| compound | space group | functional | bulk modulus [GPa] |
|---|---|---|---|
| Sc2HfPd3Ge3 | No. 38 | DFT (r2SCAN) | 142 |
| Sc2MgPt2 | P4/mbm | DFT (r2SCAN) | 114 |